Simulation summary

SmPS [No. 62] by DFT (r2SCAN) (remark: without LO-TO splitting) => ω_max(Γ) 430 cm⁻¹
IO2F [No. 19], holes by HSE06+SOC => absolute Seebeck coefficient S(T = 600 K) at doping level N = 1e+18 cm⁻³ 747 μV/K, absolute Seebeck coefficient S(T = 600 K) at doping level N = 1e+19 cm⁻³ 549 μV/K, absolute Seebeck coefficient S(T = 600 K) at doping level N = 1e+20 cm⁻³ 352 μV/K, absolute Seebeck coefficient S(T = 600 K) at doping level N = 1e+21 cm⁻³ 163 μV/K